Calculated properties

compound	symmetry	case	measured	functional	remark	result
LiNbO3	C2/m	-	LiNbO3 (R3c): band gap = 4.0 eV (approximate)	RS-DDH	-	calculated band gap 5.04 eV
Ag6AsPTe8	Pm	-	-	PET-OMAD-S (machine-learned potential)	-	frequency of the lowest Γ-point optical mode (negative values denote imaginary frequencies) 14.59 cm^-1
Cd3Al2P4	C2/c	on the lattice of Ca3Al2P4	-	r2SCAN+rVV10	-	calculated direct gap Eg,dir 1.060 eV
RbKH2S2O6	P1	+3% uniaxial strain along [001]	-	mBEEF	-	calculated direct gap Eg,dir 5.619 eV
CsLiSeTe	P3m1	-	-	sX-LDA	-	calculated direct gap Eg,dir 0.427 eV; hole conductivity effective mass (directional harmonic mean) 1.017 mₑ
Au4Mo	C2/m	-	-	r²SCAN	-	electronic density of states near the Fermi level (within about 0.4 eV) 0.533 states/eV per atom; maximum local spin moment 2.167 μ_B
AlFe2Ge	Fmm2	spin polarisation off	-	PBEsol	-	electronic density of states near the Fermi level (within about 0.4 eV) 0.903 states/eV per atom; E − EFM (reference started ferromagnetic) 0.17 meV per Fe atom
Al9NiRu2Ta4	P4mm	-1.5% (001) biaxial strain	-	PBEsol	-	electronic density of states near the Fermi level (within about 0.4 eV) 0.663 states/eV per atom; strain energy 3.844 meV/atom; average in-plane stress (tensile positive) -2.932 GPa
Ru6Al4SiGe	C2/m	-	-	optB88-vdW	-	electronic density of states near the Fermi level (within about 0.4 eV) 0.561 states/eV per atom
Ga5N3Sb2	R3m	-	-	r²SCAN	-	average volume per atom 17.1 A^3/atom
CoLa6Sn2	P-62m	+0.75% (0001) biaxial strain	-	HSE06	-	average volume per atom 31.2 A^3/atom
BaGeO8V2	P-3m1	-	-	TASK	doubtful	CBM effective mass 2.47 mₑ